Computed values

Within PET-MAD-S 1.6+D3(BJ) (machine-learned potential), GaAl₂As₃ (I4̄m2) (external pressure of 3 GPa) is found to have a volume of 22 Å^3/atom. Within GGA-PBEsol, Sr₂PdAg (R3m) is found to have a K_0 of 24 GPa.